Within PBEsol+DMFT, monoclinic Fe2Ca2N3 (C2/m) (uniaxially strained by -1.6% along [010]) is found to have a largest screened d-shell local moment in the paramagnetic phase of 1.027 μ_B, a largest instantaneous d-shell magnetic moment of 2.172 μ_B and a quasi-particle mass in units of the bare band mass of 2.119.

CrPt5 (P4/mmm) was studied in PBEsol+DMFT, where its largest screened d-shell local moment in the paramagnetic phase equals 1.168 μ_B, its largest instantaneous d-shell magnetic moment equals 2.385 μ_B and its quasi-particle mass in units of the bare band mass equals 1.401.

orthorhombic AuPtMo (Cmmm) was studied in PBEsol+DMFT, where its largest screened d-shell local moment in the paramagnetic phase equals 0.158 μ_B, its largest instantaneous d-shell magnetic moment equals 1.802 μ_B and its quasi-particle mass in units of the bare band mass equals 1.097.

orthorhombic RhLi2O3 (Immm) (in the Li2TaO3 lattice) was studied in PBEsol+DMFT, where its largest screened d-shell local moment in the paramagnetic phase equals 0.444 μ_B, its largest instantaneous d-shell magnetic moment equals 1.390 μ_B and its quasi-particle mass in units of the bare band mass equals 1.516.

tetragonal NbO (P4/nmm) (in the VO lattice) was studied in PBEsol+DMFT, where its largest screened d-shell local moment in the paramagnetic phase equals 0.078 μ_B, its largest instantaneous d-shell magnetic moment equals 1.518 μ_B and its quasi-particle mass in units of the bare band mass equals 1.086.

Within PBEsol+DMFT, hexagonal PbNi2Y (P63/mmc) is found to have a largest screened d-shell local moment in the paramagnetic phase of 0.066 μ_B, a largest instantaneous d-shell magnetic moment of 0.983 μ_B and a quasi-particle mass in units of the bare band mass of 1.254.

tetragonal Cu5CrAs (P4/mmm) was studied in PBEsol+DMFT (remark: not the ground state), where its largest screened d-shell local moment in the paramagnetic phase equals 4.152 μ_B and its largest instantaneous d-shell magnetic moment equals 4.258 μ_B.

Within PBEsol+DMFT, cubic FeMnNbSc (F-43m) is found to have a largest screened d-shell local moment in the paramagnetic phase of 0.551 μ_B, a largest instantaneous d-shell magnetic moment of 1.949 μ_B and a quasi-particle mass in units of the bare band mass of 1.468.

CoNiAs (F-43m) was studied in PBEsol+DMFT, where its largest screened d-shell local moment in the paramagnetic phase equals 0.226 μ_B, its largest instantaneous d-shell magnetic moment equals 1.428 μ_B and its quasi-particle mass in units of the bare band mass equals 1.430.

orthorhombic Pd2Co (Immm) (+2.25% equibiaxial strain in (001)) was studied in PBEsol+DMFT, where its largest screened d-shell local moment in the paramagnetic phase equals 1.889 μ_B and its largest instantaneous d-shell magnetic moment equals 1.996 μ_B.

Within PBEsol+DMFT, monoclinic CrAsS2 (C2/m) is found to have a largest screened d-shell local moment in the paramagnetic phase of 3.015 μ_B and a largest instantaneous d-shell magnetic moment of 3.258 μ_B.

tetragonal ordered TiCoPdGa0.5Al0.5 (P-4m2) (in the Mn2Co2Pd2GaAl lattice) was studied in PBEsol+DMFT, where its largest screened d-shell local moment in the paramagnetic phase equals 0.568 μ_B, its largest instantaneous d-shell magnetic moment equals 1.583 μ_B and its quasi-particle mass in units of the bare band mass equals 1.702.

Within PBEsol+DMFT, tetragonal SnAlFe (I4mm) (+2.25% biaxial (001) strain at constant perpendicular cell length) is found to have a largest screened d-shell local moment in the paramagnetic phase of 0.980 μ_B, a largest instantaneous d-shell magnetic moment of 1.889 μ_B and a quasi-particle mass in units of the bare band mass of 3.116.

Within PBEsol+DMFT, triclinic PdCo2Se4 (P-1) (P-1 ordered phase) is found to have a largest screened d-shell local moment in the paramagnetic phase of 0.325 μ_B, a largest instantaneous d-shell magnetic moment of 1.473 μ_B and a quasi-particle mass in units of the bare band mass of 1.330.

Within PBEsol+DMFT, trigonal Ti2VSi2C5 (P3m1) is found to have a largest screened d-shell local moment in the paramagnetic phase of 0.359 μ_B, a largest instantaneous d-shell magnetic moment of 1.706 μ_B and a quasi-particle mass in units of the bare band mass of 1.199.

Fe3Co4Ga (P4/mmm) was studied in PBEsol+DMFT, where its largest screened d-shell local moment in the paramagnetic phase equals 2.437 μ_B and its largest instantaneous d-shell magnetic moment equals 2.700 μ_B.

Within PBEsol+DMFT, CrFePt6 (P4/mmm) (-0.8% biaxial strain in the (110) plane) is found to have a largest screened d-shell local moment in the paramagnetic phase of 3.558 μ_B and a largest instantaneous d-shell magnetic moment of 3.796 μ_B.

Within PBEsol+DMFT, FeB-type TiSi (Pnma) (+6.75% shear strain between [001] and [010]) is found to have a largest screened d-shell local moment in the paramagnetic phase of 0.027 μ_B, a largest instantaneous d-shell magnetic moment of 1.638 μ_B and a quasi-particle mass in units of the bare band mass of 1.136.

rhombohedral CuLaF6 (R-3m) was studied in PBEsol+DMFT, where its largest screened d-shell local moment in the paramagnetic phase equals 1.787 μ_B and its largest instantaneous d-shell magnetic moment equals 1.836 μ_B.

monoclinic Au7Ti5 (C2/m) was studied in PBEsol+DMFT, where its largest screened d-shell local moment in the paramagnetic phase equals 0.560 μ_B, its largest instantaneous d-shell magnetic moment equals 1.719 μ_B and its quasi-particle mass in units of the bare band mass equals 1.475.

Within PBEsol+DMFT, tetragonal CuRuW (I4mm) is found to have a largest screened d-shell local moment in the paramagnetic phase of 0.208 μ_B, a largest instantaneous d-shell magnetic moment of 1.514 μ_B and a quasi-particle mass in units of the bare band mass of 1.156.

tetragonal CuPt4Mn3 (P4/mmm) was studied in PBEsol+DMFT (remark: not the ground state), where its largest screened d-shell local moment in the paramagnetic phase equals 3.877 μ_B and its largest instantaneous d-shell magnetic moment equals 3.990 μ_B.

V2ReS6 (Cm) (+0.75% uniaxial strain along [010]) was studied in PBEsol+DMFT, where its largest screened d-shell local moment in the paramagnetic phase equals 0.174 μ_B, its largest instantaneous d-shell magnetic moment equals 1.786 μ_B and its quasi-particle mass in units of the bare band mass equals 1.161.

Within PBEsol+DMFT, tetragonal V2P (I4/mcm) is found to have a largest screened d-shell local moment in the paramagnetic phase of 0.209 μ_B, a largest instantaneous d-shell magnetic moment of 1.870 μ_B and a quasi-particle mass in units of the bare band mass of 1.272.